{"formula": "KAlHf2O6", "sg": "Fm-3m", "xc": "r2SCAN", "DOS within ~0.2 eV of EF [states/eV per atom]": 0.391}
{"formula": "rock-salt VC", "sg": "Fm-3m", "xc": "PBEsol", "DOS within ~0.2 eV of EF [states/eV per atom]": 0.546, "mean carrier speed at the Fermi energy [10⁵ m/s]": 4.791, "G_VRH [GPa]": 229.9, "isotropic Young's modulus in the Voigt–Reuss–Hill (VRH) scheme [GPa]": 559.5, "C11 [GPa]": 706.9, "C12 [GPa]": 140.4, "observed": "shear modulus = 157 GPa (298 K), Young's modulus = 434 GPa (B1)"}
{"formula": "ZrWC", "sg": "P3m1", "case": "on the lattice of TiWC", "xc": "r2SCAN", "DOS within ~0.2 eV of EF [states/eV per atom]": 0.490, "mean carrier speed at the Fermi energy [10⁵ m/s]": 2.625}
{"formula": "CuInF4", "sg": "Cmmm", "case": "[010], [100] shear strain component = +3.6%", "xc": "PBE+U", "remark": "doubtful", "DOS within ~0.2 eV of EF [states/eV per atom]": 0.203, "spin polarization near EF [%]": -76.64}